Simulation summary

- a free-standing (101) film of 6 cation layers cut from tetragonal (P42/nmc) Hf0.5Zr0.5O2, indexed on a 3.6 × 3.6 × 5.2 Å cell, Hf and Zr in alternate planes, 1×2 cell, bare, doped with 2 La for Hf and 1 O vacancy per 90 Å² cell, dopants in the second cation layer at the face with the lower vacuum level before doping: one-shot HSE06 on r²SCAN+rVV10 orbitals and geometries (remark: not checked against measurements) La dopant formation energy with hexagonal La2O3 as source and monoclinic HfO2 as sink -0.538 eV per La
- freestanding HfO2 membrane with (111) faces and 6 cation layers, derived from the polar oIII polymorph (Pca2_1), polar axis c, with 1 × (OH⁻ added on the positive face and H⁺ added on the negative face), doped with 1 La for Hf and 1 interstitial H per 45 Å² cell, dopants in the outermost cation layer at the polarization's positive face: r²SCAN on r²SCAN+rVV10 geometries (remark: not checked against measurements; includes a lasting rearrangement of the host) E_sol (from H2O and hexagonal La2O3, releasing m-HfO2) -2.199 eV per La
- m-ZrO2 (-111) slab in vacuum (P21/c, 6 cation layers), 2×1 cell, bare, 2 La_Zr + 1 V_O per 89 Å² cell, dopants in the second cation layer: PBEsol on r²SCAN+rVV10 geometries (remark: not checked against measurements) La dopant formation energy with hexagonal La2O3 as source and monoclinic ZrO2 as sink 0.682 eV per La, vacuum-level offset of the doped film minus that of the undoped film (dopant-side face relative to the opposite face) -0.17 eV
- freestanding anatase-phase (I41/amd) TiO2 nanosheet with (101) faces and 6 cation layers, 2×1 cell with bare faces: 1 La substituted for Ti, 1 H_i, 39 Å² cell, dopant layer = outermost cation layer: r²SCAN+rVV10 (remark: not checked against measurements) solution energy (taking up hexagonal La2O3 and H2O and giving off rutile TiO2) -0.128 eV per La, vacuum-level offset of the doped film minus that of the undoped film (dopant-side face relative to the opposite face) -2.28 eV